Calculated properties

PtZr5Sb3 (P63/mcm, hexagonal) was studied in r2SCAN, where its average QTAIM charge of Zr equals 1.25 e, its average QTAIM charge of Pt equals -1.60 e and its average QTAIM charge of Sb equals -1.55 e.

Within r2SCAN+rVV10, Bi2InBa7O2 (I4/mmm, tetragonal) is found to have an average QTAIM charge of Ba of 1.24 e, an average QTAIM charge of In of -1.98 e, an average QTAIM charge of Bi of -1.86 e and an average QTAIM charge of O of -1.49 e.

Ba3Al3Si2 (Cmcm) was studied in r2SCAN, where its average QTAIM charge of Ba equals 1.14 e, its average QTAIM charge of Al equals 0.33 e and its average QTAIM charge of Si equals -2.21 e.

NaNi(SO4)F·2H2O (P21/m, monoclinic) was studied in r2SCAN+U, where its average QTAIM charge of Na equals 0.91 e, its average QTAIM charge of Ni equals 1.44 e, its average QTAIM charge of H equals 0.64 e, its average QTAIM charge of S equals 4.06 e, its average QTAIM charge of O equals -1.36 e and its average QTAIM charge of F equals -0.79 e.

InSc6P2Se3 (C2/m, monoclinic) was studied in r2SCAN, where its average QTAIM charge of Sc equals 1.62 e, its average QTAIM charge of In equals -1.54 e, its average QTAIM charge of P equals -1.92 e and its average QTAIM charge of Se equals -1.44 e.

YbNaAs2O7 (C2, monoclinic) was studied in r2SCAN, where its average QTAIM charge of Na equals 0.90 e, its average QTAIM charge of Yb equals 2.26 e, its average QTAIM charge of As equals 2.87 e and its average QTAIM charge of O equals -1.27 e.

strontium nitrate (Pa-3, cubic) was studied in r2SCAN, where its average QTAIM charge of Sr equals 1.72 e, its average QTAIM charge of N equals 0.89 e and its average QTAIM charge of O equals -0.58 e.

InZr4AsN2 (P-6m2, hexagonal) was studied in r2SCAN, where its average QTAIM charge of Zr equals 1.61 e, its average QTAIM charge of In equals -1.00 e, its average QTAIM charge of As equals -1.48 e and its average QTAIM charge of N equals -1.98 e.

C8H8CuN14O4 (P21/c, monoclinic) was studied in r2SCAN+rVV10, where its average QTAIM charge of Cu equals 1.21 e, its average QTAIM charge of C equals 1.25 e, its average QTAIM charge of O equals -1.24 e, its average QTAIM charge of N equals -0.66 e and its average QTAIM charge of H equals 0.39 e.

Within r2SCAN, Sc3Ir2Ga4 (C2/m) is found to have an average QTAIM charge of Sc of 1.58 e, an average QTAIM charge of Ir of -1.87 e and an average QTAIM charge of Ga of -0.25 e.

Within r2SCAN, Ag2CuAuF6 (P-1) is found to have an average QTAIM charge of Ag of 0.79 e, an average QTAIM charge of Cu of 1.41 e, an average QTAIM charge of Au of 1.10 e and an average QTAIM charge of F of -0.68 e.

Within r2SCAN, CoZrSc3 (C2/m, monoclinic) is found to have an average QTAIM charge of Sc of 1.11 e, an average QTAIM charge of Zr of -1.06 e and an average QTAIM charge of Co of -2.27 e.